Simulation summary

According to HISS, O-site F adjacent to Si-site Mg in α-quartz silicon dioxide (No. 154) (total magnetic moment 0 μB for q = +1 and 1 μB for q = 0) (remark: it has rearranged away from the named sites; a lower electronic state was found; such values missed their lab check) has an E(q = +1, R$_{eq}$ of q = 0) − E(q = +1, R$_{eq}$ of q = +1) of 3.50 eV and an E(q = 0, R$_{eq}$ of q = +1) − E(q = 0, R$_{eq}$ of q = 0) of 6.17 eV.
According to DD-r²SCAN, C-site Cl adjacent to interstitial H in 4H-silicon carbide (No. 186) (at the k site of C, total magnetic moment 0 μ_B for q = +2 and 1 μ_B for q = +1) (remark: such values missed their lab check) has an E(q = +2, R$_{eq}$ of q = +1) − E(q = +2, R$_{eq}$ of q = +2) of 0.76 eV, a dimensionless Huang–Rhys coupling constant S for the defect relaxing in charge state +2 from its charge +1 geometry of 15, an effective phonon energy ħΩ in charge state +2, along the +2/+1 configuration coordinate of 49 meV, an E(q = +1, R$_{eq}$ of q = +2) − E(q = +1, R$_{eq}$ of q = +1) of 0.48 eV, a dimensionless Huang–Rhys coupling constant S for the defect relaxing in charge state +1 from its charge +2 geometry of 9.8 and an effective phonon energy ħΩ in charge state +1, along the +2/+1 configuration coordinate of 44 meV.
According to r²SCAN, an indium–oxygen divacancy in c-indium(III) oxide (In site in a shell of 6 O, mean radius 2.19 Å, charge states +3 and +2 with net moments of 2 μB and 1 μB respectively) (remark: the same atoms are lower as another defect; one charge would lose its carrier to a band; from an extrapolated curve; such values missed their lab check) has an E(q = +3, R$_{eq}$ of q = +2) − E(q = +3, R$_{eq}$ of q = +3) of 0.51 eV and a dimensionless Huang–Rhys coupling constant S for the defect relaxing in charge state +3 from its charge +2 geometry of 16.
At the HISS level, C on Si's site next to Sb on Si's site in diamond cubic Si (Fd-3m) (net spin 1 μB at charge 0 and 0 μB at charge -1) (remark: such values missed their lab check) shows an E(q = 0, R$_{eq}$ of q = -1) − E(q = 0, R$_{eq}$ of q = 0) of 0.21 eV, a dimensionless Huang–Rhys coupling constant S for the defect relaxing in charge state 0 from its charge -1 geometry of 7.3, an effective phonon energy ħΩ in charge state 0, along the 0/-1 configuration coordinate of 29 meV, an E(q = -1, R$_{eq}$ of q = 0) − E(q = -1, R$_{eq}$ of q = -1) of 0.19 eV, a dimensionless Huang–Rhys coupling constant S for the defect relaxing in charge state -1 from its charge 0 geometry of 6.3 and an effective phonon energy ħΩ in charge state -1, along the 0/-1 configuration coordinate of 30 meV.
According to HISS, Al-site Ga adjacent to a missing Al atom in aluminum nitride (AlN) (total spin moment of 1 μB in the -2 charge state and 0 μB in the -3 charge state, with a metastable structure in the -2 charge state) (remark: such values missed their lab check) has an E(q = -2, R$_{eq}$ of q = -3) − E(q = -2, R$_{eq}$ of q = -2) of 0.86 eV, a dimensionless Huang–Rhys coupling constant S for the defect relaxing in charge state -2 from its charge -3 geometry of 16, an effective phonon energy ħΩ in charge state -2, along the -2/-3 configuration coordinate of 46 meV, an E(q = -3, R$_{eq}$ of q = -2) − E(q = -3, R$_{eq}$ of q = -3) of 0.90 eV, a dimensionless Huang–Rhys coupling constant S for the defect relaxing in charge state -3 from its charge -2 geometry of 16 and an effective phonon energy ħΩ in charge state -3, along the -2/-3 configuration coordinate of 48 meV.